Formula & Case & Method & Remark & log10(k$_{des}$/s⁻¹) for molecular desorption at 150 °C & log10(k$_{des}$/s⁻¹) for molecular desorption at 250 °C & log10(k$_{des}$/s⁻¹) for molecular desorption at 350 °C & log10(k$_{des}$/s⁻¹) for molecular desorption at 450 °C \\
\hline
methylated amorphous SiO2 (a model of SiOCH), with 2.8 Si-CH3 and 1.4 OH per nm², carrying the product of O-H* + Mo(cht)(CO)3 → O-Mo(CO)3(cht·H)* & H2 adsorbed, 1.45 nm² cell & transition-state theory on HSE06-D3(BJ)//r²SCAN+rVV10 & not checked against measurements; one patch of a glass that a learned potential made; the precursor's own reaction is doubtful; the slab may have a lower form & 12.8 & 12.9 & 12.9 & 12.8 \\